With HSE06, we obtain for CuPt-ordered Ga2PAs in R3m (R3m order with 50% unlike pairs) (remark: doubtful: it includes the strain energy of another functional's geometry) an E$_{rel}$ (reference: R3m ordering, 25% unlike pairs) of -0.117 meV per atom.
Calculations on ordered CdS$_{0.5}$Se$_{0.5}$ in R3m (R3m atomic arrangement with 50% mixed pairs) with Stillinger-Weber (force field) yield an E$_{rel}$ (reference: R3m ordering, 25% unlike pairs) of 0.002 meV per atom.